* rhombohedral graphite (C) [R-3m], sheet, 1 layer: HSE03 calculated electronic band gap 0.00 eV [experiment: C (graphene): band gap = 0.5 eV (monolayer, film, epitaxial layer periodically bonded to SiC substrate, grown at 1360 C; not free-standing graphene, angle-resolved photoemission)]
* Ga2AlAs3 (gallium aluminum arsenide) [P3m1], neutral Ga-on-As antisite (Ga_As) (next to 1 Al and 3 Ga), supercell size: 54 atoms, reference: pure elements: SevenNet-l3i5 (machine-learned potential) ΔEf 1.62 eV
* Al5P2As3 [I-4m2]: PET-OMat-S (machine-learned potential) volume 22.4 Å³ per atom
* KTaS3 (potassium tantalum sulfide) [R3m]: MS2 reciprocal of the direction-averaged inverse hole effective mass 0.687 mₑ